Q: What does CCSD(T)//PBE0-D3(BJ) give for the gas-phase reaction AlCl2(hfac) → AlCl2 + hfac (hfac: hexafluoroacetylacetonato) (remark: not checked against measurements)?
A: The BDE_298 is 574.2 kJ mol⁻¹.

Task: estimate the ωB97M-V//PBE0-D3(BJ) result for the gas-phase reaction Mn(iPr-amd)2 → Mn(iPr-amd) + iPr-amd (iPr-amd: N,N'-diisopropylacetamidinato) (remark: not checked against measurements).
Answer: BDE_298 404.5 kJ mol⁻¹, G(products) − G(reactants) at 298 K and 1 bar 345 kJ mol⁻¹, G(products) − G(reactants) at 500 K and 1 bar 300 kJ mol⁻¹ and G(products) − G(reactants) at 700 K and 1 bar 256 kJ mol⁻¹

Task: estimate the CCSD(T)//PBE0-D3(BJ) result for the gas-phase reaction Be(NEtMe)2 → Be(NEtMe) + NEtMe (remark: not checked against measurements).
Answer: BDE_298 434.7 kJ mol⁻¹

Q: What does r²SCAN-D4//PBE0-D3(BJ) give for the gas-phase reaction TiCl4 → TiCl3 + Cl?
A: The BDE_298 is 404.5 kJ mol⁻¹.

Q: What does ωB97M(2)//PBE0-D3(BJ) give for the gas-phase reaction Zr(SiH3)(NMe2)3 → Zr(SiH3)(NMe2)2 + NMe2 (remark: not checked against measurements)?
A: The BDE_298 is 403.7 kJ mol⁻¹.

Task: estimate the r²SCAN-D4//PBE0-D3(BJ) result for the gas-phase reaction In(triaz) → In + triaz (triaz: 1,3-diisopropyltriazenido) (remark: not checked against measurements; spin-orbit coupling is treated only roughly).
Answer: BDE_298 278.4 kJ mol⁻¹

Task: estimate the CCSD(T)//PBE0-D3(BJ) result for the gas-phase reaction Ti(NMe2)3(NSi2H6) → Ti(NMe2)3 + NSi2H6 (NSi2H6: disilylamido) (remark: not checked against measurements).
Answer: BDE_298 450.6 kJ mol⁻¹

Task: estimate the r²SCAN-D4//PBE0-D3(BJ) result for the gas-phase reaction SiH2(NHtBu)2 → SiH2(NHtBu) + NHtBu (remark: not checked against measurements).
Answer: BDE_298 384.5 kJ mol⁻¹

Q: What does r²SCAN-D4//PBE0-D3(BJ) give for the gas-phase reaction HfH3 → HfH2 + H (remark: not checked against measurements)?
A: The BDE_298 is 314.1 kJ mol⁻¹.

Task: estimate the ωB97M-V//PBE0-D3(BJ) result for the gas-phase reaction SiH3(CF3) → SiH3 + CF3.
Answer: BDE_298 364.5 kJ mol⁻¹, G(products) − G(reactants) at 298 K and 1 bar 314 kJ mol⁻¹, G(products) − G(reactants) at 500 K and 1 bar 280 kJ mol⁻¹ and G(products) − G(reactants) at 700 K and 1 bar 247 kJ mol⁻¹

Task: estimate the r²SCAN-D4//PBE0-D3(BJ) result for the gas-phase reaction P(OEt)3 → P(OEt)2 + OEt (remark: not checked against measurements).
Answer: BDE_298 356.1 kJ mol⁻¹

Task: estimate the ωB97M-V//PBE0-D3(BJ) result for the gas-phase reaction Sr(tfac)2 → Sr(tfac) + tfac (tfac: trifluoroacetylacetonato) (remark: not checked against measurements).
Answer: BDE_298 515.4 kJ mol⁻¹, G(products) − G(reactants) at 298 K and 1 bar 456 kJ mol⁻¹, G(products) − G(reactants) at 500 K and 1 bar 413 kJ mol⁻¹ and G(products) − G(reactants) at 700 K and 1 bar 369 kJ mol⁻¹

Task: estimate the r²SCAN-D4//PBE0-D3(BJ) result for the gas-phase reaction Ge(vinyl)4 → Ge(vinyl)3 + vinyl (remark: not checked against measurements).
Answer: BDE_298 316.7 kJ mol⁻¹

Q: What does ωB97M-V//PBE0-D3(BJ) give for the gas-phase reaction ZrBr4 → ZrBr3 + Br (remark: not checked against measurements)?
A: The BDE_298 is 391.9 kJ mol⁻¹, the G(products) − G(reactants) at 298 K and 1 bar is 348 kJ mol⁻¹, the G(products) − G(reactants) at 500 K and 1 bar is 317 kJ mol⁻¹ and the G(products) − G(reactants) at 700 K and 1 bar is 286 kJ mol⁻¹.

Q: What does ωB97M(2)//PBE0-D3(BJ) give for the gas-phase reaction Sc(tBu)Cl2 → ScCl2 + tBu (remark: not checked against measurements)?
A: The BDE_298 is 255.0 kJ mol⁻¹.

Q: What does ωB97M-V//PBE0-D3(BJ) give for the gas-phase reaction Ca(dmp)2 → Ca(dmp) + dmp (dmp: 3-dimethylaminopropyl) (remark: not checked against measurements)?
A: The BDE_298 is 289.2 kJ mol⁻¹, the G(products) − G(reactants) at 298 K and 1 bar is 228 kJ mol⁻¹, the G(products) − G(reactants) at 500 K and 1 bar is 184 kJ mol⁻¹ and the G(products) − G(reactants) at 700 K and 1 bar is 140 kJ mol⁻¹.